formula	space group	functional	N(E) within ~0.4 eV of E_F [states/eV per atom]	isotropic shear modulus μ (Hill approximation) [GPa]	polycrystalline Young's modulus (Hill) [GPa]
W3NbS7Se	Pm	GFN1-xTB (tight binding)	0.326	30.00	76.81